compound & system & method & remark & stable charge state q [e] \\
\hline
excess Cu atom in non-crystalline Y$_{2}$Si$_{2}$O$_{7}$ & E$_{F}$ at midgap & HSE06 on r²SCAN geometries & not checked against measurements; a learned potential made the glass & 1 \\
excess Li atom in non-crystalline Ga$_{2}$O$_{3}$ & E$_{F}$ at midgap & DD-PBE0 on r²SCAN geometries & not checked against measurements; a learned potential made the glass & 1 \\